compound & symmetry & system & theory & average volume per atom [Å³/atom] \\
\hline
Ta₂MoOs & Fm3̄m & - & SevenNet-l3i5 (machine-learned potential) & 16.5 \\
ScInAlGaO₆ & R3 & (0001)-plane biaxial strain: -2.25% & PBEsol & 10.3 \\